Simulation summary

hydroxylated α-Al2O3(0001), with 5.1 terminal OH and 5.1 bridging OH per nm², surface O atom (bonded to H and Al, and to Si of the adsorbate; donating an H bond to O; 0.1 Å below the adsorbate-free surface's top heavy atom) beside reacted SiMe3Cl (split into C3H9Si (on O) and Cl (on Al)), coverage 0.73 per nm²; r2SCAN+rVV10 (remark: other products may be lower); bond length O-H 0.98 Å; bond length O-Al 1.98 Å; bond length O-Si (to the adsorbate) 1.72 Å; hydrogen-bond length from H to its acceptor (donated to O) 2.11 Å
hydroxylated monoclinic HfO2(-111), with 2.3 terminal OH, 2.3 bridging OH and 2.3 H2O per nm², surface O atom (bonded to H and Hf, and to Zr of the adsorbate; accepting an H bond from O, donating an H bond to O; 0.2 Å below the adsorbate-free surface's top heavy atom) beside reacted Zr(NMe2)4 (turned into C8H26N4Zr (with H2 from the slab, on O)), coverage 0.76 per nm²; r2SCAN+rVV10 (remark: other products may be lower); bond length O-H 1.04 Å; bond length O-Hf 2.34 Å; bond length O-Zr (to the adsorbate) 2.01 Å; hydrogen-bond length from H to its acceptor (accepted from O) 2.11 Å; hydrogen-bond length from H to its acceptor (donated to O) 1.49 Å
pristine β-Ga2O3(010), surface O atom (bonded to H and 2 Ga; level with the adsorbate-free surface's top heavy atom) beside the adsorbed product of the step H2O → OH* + H* (H2O dissociates at a bond to H), areal coverage of 0.73 per square nanometer; r2SCAN+rVV10 (remark: the surface is metastable, as it has a lower form; the product may have lower forms); bond length O-H 0.96 Å; shortest bond length O-Ga 1.89 Å; longest bond length O-Ga 2.04 Å
pristine Ru(0001), O atom (bonded to H and C, and to Ru of the surface) of intact adsorbed tBuOH, areal coverage of 0.99 per square nanometer; r2SCAN+rVV10; bond length O-H 0.97 Å; bond length O-C 1.47 Å; bond length O-Ru (to the surface) 2.24 Å; height above the adsorbate-free surface's top heavy atom 2.3 Å
α-cristobalite SiO2(101) slab with single (Q3) silanols at a coverage of 4.9 nm⁻², surface O atom (bonded to H and Si, and to Mg of the adsorbate; level with the adsorbate-free surface's top heavy atom) beside the adsorbed product of the step O-Mg(EtCp)* + O3 → O-Mg(EtCpO3)* (earlier: Mg(EtCp)2 binds at O-H and loses EtCp as EtCpH), areal coverage of 0.61 per square nanometer; r2SCAN+rVV10 (remark: the product may have lower forms); bond length O-H 0.96 Å; bond length O-Si 1.67 Å; bond length O-Mg (to the adsorbate) 2.11 Å
hydroxylated wurtzite ZnO(0001) (5.6 bridging OH/nm²), surface O atom (bonded to H and Zn, and to Si of the adsorbate; 0.6 Å above the adsorbate-free surface's top heavy atom) beside intact adsorbed trisilylamine, areal coverage of 0.92 per square nanometer; r2SCAN+rVV10 (remark: the slab has an unscreened polarization field; at best metastable, as a reacted form is lower; a bond of the surface opens); bond length O-H 0.97 Å; bond length O-Zn 2.06 Å; bond length O-Si (to the adsorbate) 1.77 Å
hydroxylated bixbyite Y2O3(111) surface with 3.1 bridging OH groups per nm², surface O atom (bonded to H and 3 Y; donating an H bond to O; 0.6 Å below the adsorbate-free surface's top heavy atom) beside reacted EtOH (split into C2H5O (on Y) and H (on O)), areal coverage of 0.52 per square nanometer; r2SCAN+rVV10 (remark: other products may be lower); bond length O-H 0.97 Å; shortest bond length O-Y 2.31 Å; longest bond length O-Y 2.49 Å; hydrogen-bond length from H to its acceptor (donated to O) 2.17 Å
clean Cu2O(111) slab, surface O atom (bonded to H and 3 Cu; donating an H bond to O; 0.4 Å below the adsorbate-free surface's top heavy atom) beside reacted 2,2,6,6-tetramethyl-3,5-heptanedione (enol) (split into C11H19O2 (on Cu) and H (on O)), areal coverage of 0.81 per square nanometer; r2SCAN+rVV10 (remark: another termination may be more stable; the surface is metastable, as it has a lower form; includes a rearrangement of the slab; other products may be lower); bond length O-H 0.97 Å; shortest bond length O-Cu 1.84 Å; longest bond length O-Cu 2.00 Å; hydrogen-bond length from H to its acceptor (donated to O) 1.99 Å